Computed values

SiHMe3 adsorbed on dried amorphous SiO2, with strained, exposed Si and 1.4 free OH per nm², coverage 0.69 per nm², reacted: split into SiC3H9 (on O) and H (on Si), 1 Si-H bond opened; HSE06-D3//r2SCAN+rVV10 (remark: the same calculation in r2SCAN+rVV10 missed its lab check; one small patch, and a learned potential made the glass; the surface is metastable, as it has a lower form; other products may be lower); reactive adsorption energy relative to the gas-phase molecule (negative = exothermic) -3.27 eV
acetic acid adsorbed on bare monoclinic ZrO2(-111), coverage 0.75 per nm², reacted: split into C2H3O2 (on Zr) and H (on O), 1 O-H bond opened; RPBE-D3//r2SCAN+rVV10 (remark: other products may be lower); reactive adsorption energy relative to the gas-phase molecule (negative = exothermic) -2.07 eV
SiH3NMe2 adsorbate on the bare Ni(111) surface, coverage 1.20 per nm², reacted: split into SiC2H8N (on Ni) and H (on Ni), 1 Si-H bond opened; r2SCAN+rVV10 (remark: this method missed its lab check); reactive adsorption energy relative to the gas-phase molecule (negative = exothermic) -2.94 eV
SiH₂Cl₂/Ge(100) adsorption system, bare p(2×2) substrate with buckled dimers, coverage 0.78 per nm², reacted: split into SiH2Cl (on Ge) and Cl (on Ge), 1 Si-Cl bond opened; r2SCAN+rVV10 (remark: this method missed its lab check; other products may be lower); reactive adsorption energy relative to the gas-phase molecule (negative = exothermic) -1.56 eV
SiH₄/Si(100) adsorption system, bare p(2×2) substrate with buckled dimers, coverage 0.85 per nm², reacted: split into SiH3 (on Si) and H (on Si), 1 Si-H bond opened; ωB97M-V//r2SCAN+rVV10 (remark: the same calculation in r2SCAN+rVV10 missed its lab check; other products may be lower); reactive adsorption energy relative to the gas-phase molecule (negative = exothermic) -1.85 eV
atomic N adsorbed on chlorinated rutile TiO2(110), with 2.6 terminal Cl and 2.6 bridging Cl per nm², coverage 0.87 per nm², reacted: NCl (with Cl from the surface, on Ti); r2SCAN+rVV10 (remark: not checked against measurements; depends on the slab's thickness; other products may be lower); reactive adsorption energy relative to the gas-phase molecule (negative = exothermic) -1.81 eV
BiPh3 adsorbed on bare Cu(111), coverage 0.67 per nm², reacted: split into BiC12H10 (on Cu) and C6H5 (on Cu), 1 Bi-C bond opened; rev-vdW-DF2 (remark: the same calculation in r2SCAN+rVV10 missed its lab check; other products may be lower); reactive adsorption energy relative to the gas-phase molecule (negative = exothermic) -1.93 eV
HBr on NH-covered TiN(111) (θ = 1 ML NH, next-layer N sites), coverage 1.08 per nm², reacted: split into Br (unbound) and H (on N), 1 Br-H bond opened; vdW-DF2 (remark: not checked against measurements; an idealized termination; other products may be lower); reactive adsorption energy relative to the gas-phase molecule (negative = exothermic) -0.68 eV
AlCl₃ adsorbed on bare bixbyite-structured Y₂O₃(111), coverage 0.52 per nm², reacted: split into AlCl2 (on O and Y) and Cl (on Y), 1 Al-Cl bond opened; ωB97M-V//r2SCAN+rVV10 (remark: not checked against measurements; counts from the monomer, though the vapour can be largely dimers; other products may be lower); reactive adsorption energy relative to the gas-phase molecule (negative = exothermic) -4.64 eV
HCOOH on a distorted clean cubic TaN(100) surface, coverage 0.65 per nm², reacted: split into CHO2 (on Ta) and H (on N), 1 O-H bond opened; rev-vdW-DF2 (remark: the same calculation in r2SCAN+rVV10 missed its lab check; the thin slab distorts; the surface is metastable, as it has a lower form; other products may be lower); reactive adsorption energy relative to the gas-phase molecule (negative = exothermic) -2.73 eV
SiH₄ on hydroxylated wurtzite-phase ZnO(0001) carrying 5.6 μ-OH groups per nm², coverage 0.92 per nm², reacted: split into SiH3 (on O) and H (on Zn), 1 Si-H bond opened; HSE06-D3//r2SCAN+rVV10 (remark: not checked against measurements; the slab has an unscreened polarization field; other products may be lower); reactive adsorption energy relative to the gas-phase molecule (negative = exothermic) -1.51 eV
AlMe3 adsorbed on bare Ru(0001), coverage 0.99 per nm², reacted: split into AlCH3 (on Ru) and 2 × CH3 (on Ru), 2 Al-C bonds opened; vdW-DF2 (remark: the same calculation in r2SCAN+rVV10 missed its lab check; counts from the monomer, though the vapour can be largely dimers; other products may be lower); reactive adsorption energy relative to the gas-phase molecule (negative = exothermic) -1.14 eV